HSE06 predicts that KRa2Ni2F9 (R3m) has a calculated band gap of 6.32 eV.
HSE06 predicts that Fe2 O9 Os1 Sr3 (P-3m1) has a calculated band gap of 0.63 eV.
r²SCAN+rVV10 gives Cr2 Mn3 Te8 (P-3m1) a calculated band gap of 0.00 eV.
HSE06 predicts that RaYCuSe3 (Cmcm) has a calculated band gap of 1.84 eV.
r²SCAN predicts that Fe4 Pd1 Ti5 (P4/mmm) has a calculated band gap of 0.00 eV.
r²SCAN gives YCu3 (Pmmn) a calculated band gap of 0.00 eV.
HSE06 predicts that As1 K2 Na1 (P6<sub>3</sub>/mmc) has a calculated band gap of 0.80 eV.
HSE06 gives NaBaCuF6 (P312) a calculated band gap of 4.27 eV.